Computed values

At the r2SCAN level, BaSrBiO4 (I4mm) shows an ε″ (interband, 0.5 eV) of 0.00, an ε″ (interband, 0.75 eV) of 0.00, an ε″ (interband, 1 eV) of 0.00, an ε″ (interband, 1.25 eV) of 0.00, an ε″ (interband, 1.5 eV) of 0.00 and an ε″ (interband, 2 eV) of 0.00.
At the r²SCAN+rVV10 level, Ce3Au3Bi4 (I-43d) shows a volume of 27 Å^3/atom.